| Formula | Space group | System | Theory | Result |
|---|---|---|---|---|
| La6MoO12 | R-3, #148 | - | AMSET without the carriers' screening of phonons (r2SCAN's bands fitted to HSE06's, with spin-orbit coupling) | μe (AMSET, 900 K) 0.0 cm²/Vs; (S²σ)_max (n-type, T = 900 K, AMSET) 0.3 μW/(cm K²); AMSET-predicted Seebeck coefficient α at 900 K for 10¹⁹ cm⁻³ electron doping -606 μV/K; maximum n-type thermoelectric figure of merit at 900 K for an assumed κL 0.03; electron drift mobility along the second-best axis at T = 900 K from AMSET 0.0 cm²/Vs; electron POP scattering rate at 900 K (undoped crystal) 276.1 per ps |
| TiPd3 | P63/mmc, #194 | - | GGA-PBEsol | formation enthalpy -0.67 eV/atom |
| CaLaO2 | Fd-3m, #227 | - | r²SCAN | D_calc 5.67 g/cc; decomposition energy (negative if stable) 89 meV per atom; E_coh 5.98 eV/atom; total DOS at the Fermi energy 0.29 per eV per atom |
| Ta3B2 | Cmmm | - | r²SCAN | average volume per atom 12.7 Å3/atom |
| Cs(OF2)(PF6) | P-1, #2 | - | HSE06 | calculated smallest direct band-gap energy Eg,dir 6.45 eV |
| γ-Nb4N3 | I4/mmm | (001) surface | r²SCAN | γ_surf 1.83 J m⁻² |
| BiSbTe3 | R3m, #160 | - | r2SCAN's bands fitted to HSE06's (with spin-orbit coupling) | input bandgap (HSE06+SOC) 0.07 eV |
| Li3MgGeP3 | Cc, #9 | (010) facet | r²SCAN | γ_surf 0.71 J m⁻² |
| In2SnTe3 | Immm, #71 | - | r²SCAN | D_calc 6.53 g/cc; decomposition energy (negative if stable) 71 meV per atom; E_coh 2.81 eV/atom; total DOS at the Fermi energy 0.47 per eV per atom |
| GaSn2Si2 | I-4, #82 | - | r2SCAN+rVV10 | elastic shear modulus 19 GPa; Young's modulus (Y) 52 GPa |
| LiBaAgSiTe4 | I-4, #82 | - | r²SCAN | elastic shear modulus 13 GPa; Young's modulus (Y) 35 GPa |
| SrBe(CN2)2 | Pnma, #62 | - | HSE06, on the structure from r2SCAN+rVV10 | electronic contribution to the relative permittivity at the HSE06 level 3.25 |
| Sc3Cu3Sb4 | I-43d, #220 | temperature: 300, bands: hse06, carriers: holes, doping: 19 | r2SCAN's bands fitted to HSE06's (with spin-orbit coupling) | input bandgap (HSE06+SOC) 0.46 eV |
| Li3Pb2Lu3Te8 | P2/m | (102) surface | r2SCAN+rVV10 | γ_surf 0.45 J m⁻² |
| CoO2 | P42/mnm | (210) surface | r²SCAN | vacuum work function 6.98 eV |
| ThOs2 | P63/mmc | - | r²SCAN | magnetization M 0.00 μB/atom |